DFT results

| Compound | Space group | System | Functional | Result |
|---|---|---|---|---|
| FeIn4N4Ti7 | P-6m2, No. 187 | large pair separation | HSE06 hybrid DFT | density of states within about 0.4 eV of the Fermi level 0.317 states/eV per atom; spin polarisation near the Fermi level -8.71 %; net spin moment of the cell 6.002 μB; largest spin moment on one atom 3.102 μB |
| CaLa3Ti4O12 | Pm | - | r²SCAN+D3(BJ)-ATM | density of states within about 0.4 eV of the Fermi level 0.397 states/eV per atom |